Simulation summary

hybrid DFT (HSE06) predicts that Zr4Mo in C2/m (on the lattice of Ta4Mo) has a calculated band gap of 0.0 eV.